Simulation summary

Q: What does PBEsol give for RbLiZnS2 (C2/c) (+3% biaxial strain in the (100) plane)?
A: The total (electronic + ionic) dielectric constant is 10.3.

Task: estimate the r2SCAN result for SrCoO6Br (P312) (+1% uniaxial strain along [0001]).
Answer: total (electronic + ionic) dielectric constant 10.2

Task: estimate the r2SCAN+D3(BJ) result for Zn2AsBr (I-42d).
Answer: total (electronic + ionic) dielectric constant 12.5

Task: estimate the r2SCAN+D3(BJ)-ATM result for FrLuO2 (P63/mmc).
Answer: total (electronic + ionic) dielectric constant 18.7